Relaxed structures from a DFT study of these cases:
- the reaction HfH* + F* + H2(g) → HfH2* + HF(g) at a top Hf atom (originally bonded to 6 F) on amorphous HfOF2
- the reaction HfH2* + 2 F* → Hf vacancy + HfH2F2(g) at a top Hf atom (originally bonded to 6 F) on amorphous HfOF2
- the reaction Hf* + 4 F* → Hf vacancy + HfF4(g) at a top Hf atom (originally bonded to 6 F) on amorphous HfOF2
- the reaction Hf* + 4 F* + 2 H2(g) → Hf vacancy + HfH2F2(g) + 2 HF(g) at a top Hf atom (originally bonded to 6 F) on amorphous HfOF2
- the reaction HfH* + F* + SiH4(g) → HfH2* + SiH3F(g) at a top Hf atom (originally bonded to 6 F) on amorphous HfOF2
- the reaction Hf* + 4 F* + 2 SiH4(g) → Hf vacancy + HfH2F2(g) + 2 SiH3F(g) at a top Hf atom (originally bonded to 6 F) on amorphous HfOF2
- a top Hf atom (originally bonded to 6 F) carrying 1 H (the surface has 1 F fewer) on amorphous HfOF2
- a top Hf atom (originally bonded to 6 F) carrying 2 H (the surface has 2 F fewer) on amorphous HfOF2

They can include metastable forms and reference structures, such as a clean host or a free molecule. Learned potentials proposed many of the starting structures, and made any amorphous part.

A slab (F50H2Hf26O26), relaxed in r2SCAN+rVV10 with the first 36 atoms held:
104
Lattice="11.8 0 0 0 11.8 0 0 0 32.5" pbc="T T F"
F 8.302 3.018 6
F 3.425 2.494 6.614
F 1.346 1.052 7.099
F 0.21 4.776 7.08
F 6.943 0.965 7.198
F 10.165 1.207 7.404
F 5.303 10.45 7.397
O 11.278 10.572 7.471
O 2.032 9.123 7.688
Hf 8.49 2.426 7.787
F 11.496 7.227 7.981
Hf 2.991 1.745 8.289
F 5.58 5.36 8.307
F 3.144 11.524 8.331
F 10.253 3.521 8.374
Hf 11.736 0.439 8.486
Hf 0.27 9.194 8.462
Hf 3.799 9.376 8.499
O 4.122 7.472 8.623
O 7.626 3.801 8.783
Hf 11.379 5.32 8.775
F 4.939 1.356 8.904
F 7.758 10.149 8.856
Hf 6.371 11.631 8.862
F 3.465 3.66 9.016
F 1.748 5.72 8.99
F 9.46 5.774 9.131
O 8.056 1.02 9.328
O 1.35 1.747 9.431
Hf 3.831 5.732 9.371
F 10.28 8.85 9.618
Hf 7.201 5.455 9.745
O 7.505 7.398 9.68
O 0.691 10.729 9.743
O 5.174 10.18 9.813
O 10.751 1.074 10.111
F 0.109 4.137 10.299
F 2.728 9.267 10.294
Hf 8.413 8.898 10.489
F 11.506 6.67 10.557
O 5.385 5.482 10.724
F 6.299 0.163 10.898
F 9.163 10.894 10.969
Hf 8.937 1.122 11.116
F 3.431 11.644 11.094
Hf 0.349 2.274 11.216
F 3.12 6.331 11.175
F 9.81 2.908 11.347
F 7.241 2.468 11.481
F 8.003 5.106 11.563
Hf 1.573 10.556 11.618
O 2.166 2.984 11.727
F 4.769 8.2 11.682
O 7.02 9.572 11.776
Hf 5.071 10.372 11.863
F 4.733 2.515 12.146
O 9.21 8.142 12.175
O 0.443 9.036 12.159
O 0.839 0.525 12.261
Hf 11.147 7.356 12.453
Hf 4.874 6.282 12.552
F 10.248 0.739 12.824
F 7.849 0.641 12.864
O 3.17 10.094 12.907
F 5.343 0.27 13.131
O 11.669 2.959 13.092
F 6.144 4.339 13.146
O 10.061 5.624 13.117
O 6.716 6.826 13.125
Hf 6.408 2.103 13.314
Hf 3.107 3.073 13.348
O 0.737 6.099 13.311
O 3.574 4.997 13.438
Hf 7.487 8.706 13.586
F 8.099 3.15 13.833
Hf 8.078 5.35 13.81
O 5.605 9.493 13.834
H 8.669 10.312 13.793
O 3.975 7.308 14.121
Hf 11.778 1.109 14.169
Hf 11.373 4.584 14.281
F 2.046 1.605 14.355
F 10.946 8.118 14.413
F 4.818 2.476 14.563
Hf 3.713 9.241 14.579
F 1.731 4.08 14.657
Hf 2.307 6.252 14.715
F 8.53 7.247 14.685
O 0.556 11.108 14.813
F 7.049 0.95 15.082
O 1.848 8.32 15.073
F 9.966 0.697 15.27
F 9.611 4.597 15.267
F 7.074 5.147 15.417
H 7.478 9.529 15.408
F 11.546 2.667 15.498
Hf 8.388 11.246 15.52
Hf 0.211 9.393 15.592
F 0.377 5.8 15.757
F 9.99 10.018 15.948
F 3.794 10.276 16.181
F 3.019 5.783 16.406
F 7.872 11.179 17.318
F 0.458 9.412 17.455

A slab (F50H2Hf26O26), relaxed in r2SCAN+rVV10 with the first 36 atoms held:
104
Lattice="11.8 0 0 0 11.8 0 0 0 32.5" pbc="T T F"
F 8.302 3.018 6
F 3.425 2.494 6.614
F 1.346 1.052 7.099
F 0.21 4.776 7.08
F 6.943 0.965 7.198
F 10.165 1.207 7.404
F 5.303 10.45 7.397
O 11.278 10.572 7.471
O 2.032 9.123 7.688
Hf 8.49 2.426 7.787
F 11.496 7.227 7.981
Hf 2.991 1.745 8.289
F 5.58 5.36 8.307
F 3.144 11.524 8.331
F 10.253 3.521 8.374
Hf 11.736 0.439 8.486
Hf 0.27 9.194 8.462
Hf 3.799 9.376 8.499
O 4.122 7.472 8.623
O 7.626 3.801 8.783
Hf 11.379 5.32 8.775
F 4.939 1.356 8.904
F 7.758 10.149 8.856
Hf 6.371 11.631 8.862
F 3.465 3.66 9.016
F 1.748 5.72 8.99
F 9.46 5.774 9.131
O 8.056 1.02 9.328
O 1.35 1.747 9.431
Hf 3.831 5.732 9.371
F 10.28 8.85 9.618
Hf 7.201 5.455 9.745
O 7.505 7.398 9.68
O 0.691 10.729 9.743
O 5.174 10.18 9.813
O 10.751 1.074 10.111
F 0.119 4.132 10.297
F 2.727 9.267 10.287
F 11.54 6.675 10.542
Hf 8.417 8.891 10.509
O 5.405 5.463 10.741
F 6.299 0.167 10.903
F 9.189 10.885 10.956
Hf 8.943 1.113 11.112
F 3.439 11.645 11.103
Hf 0.359 2.267 11.218
F 3.138 6.322 11.176
F 9.8 2.913 11.335
F 7.262 2.469 11.562
F 8.017 5.057 11.554
F 4.789 8.175 11.623
Hf 1.591 10.572 11.612
O 2.192 2.937 11.736
O 7.06 9.615 11.81
Hf 5.083 10.332 11.877
O 9.229 8.038 12.134
O 0.46 9.036 12.142
F 4.814 2.576 12.216
O 0.846 0.523 12.265
Hf 11.184 7.391 12.431
Hf 4.911 6.298 12.576
F 10.27 0.772 12.798
F 7.898 0.614 12.873
O 3.163 10.077 12.892
O 10.078 5.565 12.985
O 11.675 2.961 13.085
O 6.778 6.897 13.096
F 5.356 0.244 13.161
O 0.708 6.06 13.31
Hf 6.454 2.016 13.395
Hf 3.129 3.06 13.359
F 6.146 4.561 13.386
O 3.56 4.983 13.412
Hf 8.198 5.432 13.601
Hf 7.537 8.825 13.661
O 5.518 9.348 13.793
F 9.252 10.052 13.844
F 8.051 3.287 13.857
O 3.965 7.26 14.137
Hf 11.771 1.087 14.175
Hf 11.361 4.563 14.27
H 7.134 10.693 14.265
F 2.033 1.61 14.378
F 10.946 8.046 14.425
F 4.845 2.466 14.605
F 1.714 4.061 14.646
Hf 3.672 9.208 14.572
Hf 2.289 6.224 14.703
F 8.486 7.109 14.74
O 0.567 11.082 14.784
O 1.811 8.269 15.03
F 7.191 1.127 15.119
F 10.008 0.65 15.249
F 9.491 4.725 15.199
F 11.469 2.71 15.478
Hf 8.414 11.143 15.506
H 7.74 9.294 15.576
Hf 0.182 9.389 15.602
F 0.342 5.743 15.764
F 10.087 10.01 16.214
F 3.791 10.251 16.164
F 3.013 5.735 16.39
F 7.729 11.25 17.252
F 0.677 9.394 17.416

A slab (F50H2Hf26O26), relaxed in r2SCAN+rVV10 with the first 36 atoms held:
104
Lattice="11.8 0 0 0 11.8 0 0 0 32.5" pbc="T T F"
F 8.302 3.018 6
F 3.425 2.494 6.614
F 1.346 1.052 7.099
F 0.21 4.776 7.08
F 6.943 0.965 7.198
F 10.165 1.207 7.404
F 5.303 10.45 7.397
O 11.278 10.572 7.471
O 2.032 9.123 7.688
Hf 8.49 2.426 7.787
F 11.496 7.227 7.981
Hf 2.991 1.745 8.289
F 5.58 5.36 8.307
F 3.144 11.524 8.331
F 10.253 3.521 8.374
Hf 11.736 0.439 8.486
Hf 0.27 9.194 8.462
Hf 3.799 9.376 8.499
O 4.122 7.472 8.623
O 7.626 3.801 8.783
Hf 11.379 5.32 8.775
F 4.939 1.356 8.904
F 7.758 10.149 8.856
Hf 6.371 11.631 8.862
F 3.465 3.66 9.016
F 1.748 5.72 8.99
F 9.46 5.774 9.131
O 8.056 1.02 9.328
O 1.35 1.747 9.431
Hf 3.831 5.732 9.371
F 10.28 8.85 9.618
Hf 7.201 5.455 9.745
O 7.505 7.398 9.68
O 0.691 10.729 9.743
O 5.174 10.18 9.813
O 10.751 1.074 10.111
F 0.101 4.143 10.303
F 2.725 9.274 10.293
Hf 8.413 8.893 10.494
F 11.509 6.675 10.558
O 5.384 5.481 10.726
F 6.322 0.151 10.904
F 9.166 10.887 10.978
Hf 8.939 1.11 11.121
F 3.437 11.656 11.091
Hf 0.352 2.28 11.212
F 3.114 6.337 11.169
F 9.811 2.895 11.36
F 7.249 2.447 11.488
F 8.009 5.098 11.559
Hf 1.569 10.563 11.617
O 2.168 3.002 11.714
F 4.756 8.205 11.657
O 7.018 9.558 11.78
Hf 5.067 10.382 11.863
F 4.742 2.521 12.14
O 9.206 8.127 12.172
O 0.437 9.049 12.162
O 0.848 0.541 12.257
Hf 4.869 6.31 12.54
Hf 11.146 7.363 12.454
F 10.26 0.724 12.845
F 7.866 0.637 12.906
O 3.16 10.109 12.902
F 5.36 0.285 13.135
O 11.678 2.969 13.089
F 6.162 4.321 13.148
O 10.07 5.626 13.114
O 6.72 6.824 13.107
Hf 6.413 2.123 13.327
Hf 3.119 3.093 13.331
O 0.743 6.113 13.312
O 3.588 5.014 13.428
Hf 7.468 8.703 13.595
F 8.125 3.151 13.826
Hf 8.09 5.35 13.802
O 5.573 9.495 13.788
H 8.711 10.241 13.78
O 3.979 7.324 14.119
Hf 0.009 1.132 14.17
F 2.072 1.621 14.344
Hf 11.387 4.595 14.282
F 10.947 8.129 14.415
F 4.816 2.491 14.561
F 1.748 4.096 14.645
Hf 3.704 9.259 14.575
Hf 2.315 6.265 14.714
F 8.529 7.243 14.678
O 0.582 11.13 14.808
F 7.05 1.006 15.118
O 1.85 8.33 15.068
F 9.99 0.79 15.295
F 9.623 4.602 15.265
F 7.083 5.142 15.407
Hf 8.44 11.337 15.446
F 11.595 2.697 15.5
F 7.383 9.574 15.531
Hf 0.217 9.414 15.583
F 0.39 5.808 15.759
F 10.027 10.096 15.903
F 3.798 10.304 16.168
F 3.031 5.798 16.404
H 8.125 11.312 17.228
F 0.461 9.418 17.445
